First-principles data

Formula & System & Method & Remark & Decadic logarithm of the unimolecular rate constant (s⁻¹) for reaction of the adsorbed complex at 100 °C & Decadic logarithm of the unimolecular rate constant (s⁻¹) for reaction of the adsorbed complex at 200 °C & Decadic logarithm of the unimolecular rate constant (s⁻¹) for reaction of the adsorbed complex at 300 °C & Decadic logarithm of the unimolecular rate constant (s⁻¹) for reaction of the adsorbed complex at 400 °C \\
\hline
hydroxylated monoclinic HfO2(-111), with 2.3 terminal OH and 2.3 bridging OH per nm² & reaction O-AlMe2* + H2O → O-AlMe(OH)* + CH4 (co-reactant's ligand exchange; following O-H* + AlMe3 → O-AlMe2* + CH4; the grafted Al is bonded to one O and one OH of the surface), 1.31 nm² cell & transition-state theory on r2SCAN+rVV10 & this method missed its lab check on barriers; a higher saddle may lie on the way; the barrier may be largely the molecule's release from another site & 1.0 & 3.6 & 5.3 & 6.5 \\